Simulation summary

NbRuCu4 in F-43m by HSE06 => ΔEf 0.04 eV/atom